First-principles data

With r²SCAN, we obtain for Ga3Fe2Mn4 [C2/m] (remark: the magnetic order is undecided) a largest atomic magnetic moment of 3.71 μ_B, a magnetization of 0.57 T, a magnitude of the spin polarization at the Fermi level of 8 % and a lowest energy among non-FM spin configurations, referenced to FM of -59 meV per magnetic atom.